DFT results

Within r2SCAN+rVV10, monoclinic Ge2SiSe6 (C2/c) is found to have a formation energy of -0.32 eV per atom.
monoclinic AgZn2O4B (P2_1/c) was studied in HSE06, where its formation energy equals -1.55 eV per atom.